Calculated properties

crystal & symmetry & case & functional & remark & surface energy [J m⁻²] \\
\hline
MoPt$_5$Cu$_4$ & P4/mmm, #123 & (110) face, d$_{slab}$ = 7.8 Å & vdW-DF2 & doubtful: it includes the strain energy of another functional's geometry & 1.3 \\